Within PBE, NbTaAgLiO$_{6}$ in R3 ([1$\bar{1}$00] axis strained uniaxially by -1%) (remark: doubtful) is found to have a hole mass (harmonic mean over directions) of 1.901 m_e. Within LDA, SnNaO$_{3}$ in P4mm (remark: doubtful: the average over energy may be far from the value at the Fermi level itself, and can even change the other way) is found to have a density of states within about 0.2 eV of the Fermi level of 0.998 states/eV per atom. Al$_{2}$Ga$_{2}$Bi$_{2}$S$_{9}$ in Pbam was studied in mBJ, where its calculated smallest direct gap equals 2.047 eV. ScGe$_{2}$SbSe$_{5}$ in P3m1 was studied in vdW-DF, where its calculated band gap equals 0.78 eV. A sheet of Sn$_{2}$STe (in-plane ε$_{xx}$ = ε$_{yy}$ = +2%) was studied in HSE06@PBE, where its ionization energy equals 4.36 eV. NiCoTiSi$_{6}$ in I4mm was studied in TPSS, where its calculated band gap equals 0.00 eV. TiRuNiSi2 in I-4m2 was studied in SCAN, where its density of states within about 0.2 eV of the Fermi level equals 0.542 states/eV per atom. rock-salt scandium nitride was studied in LDA, where its longitudinal speed of sound in a polycrystal equals 9.975 km/s, its transverse speed of sound in a polycrystal equals 6.170 km/s and its elastic Debye temperature equals 914.4 K. In the lab, it shows a Debye temperature of 721 K. CuTi in Pm-3m (on the lattice of CuZr) was studied in PBEsol, where its mean Fermi velocity equals 2.755 10⁵ m/s and its largest spin moment on one atom equals 0.636 μB. Within PBE, Hf4Zr3Mn in Pmm2 (+2.25% shear strain between [001] and [010]) is found to have a density of states within about 0.2 eV of the Fermi level of 0.995 states/eV per atom, a spin polarisation near the Fermi level of 9.39 %, a largest spin moment on one atom of 3.267 μB, an energy relative to the unstrained cell of 1.084 meV/atom and a shear stress of 0.678 GPa. Ge$_{3}$Si$_{3}$N$_{8}$ in Pm ((100) biaxial strain, ε$_{∥}$ = +1.5%, ε$_{⊥}$ = 0) was studied in PET-MAD-S 1.6 (machine-learned potential), where its energy relative to the unstrained cell equals 7.860 meV/atom and its mean in-plane stress, positive in tension equals 7.252 GPa. Bi$_{2}$O$_{2}$Se (bismuth oxyselenide) in I4/mmm ((110) biaxial strain, ε = +1.2%) was studied in PBEsol, where its energy relative to the unstrained cell equals 2.446 meV/atom and its mean in-plane stress, positive in tension equals 1.948 GPa.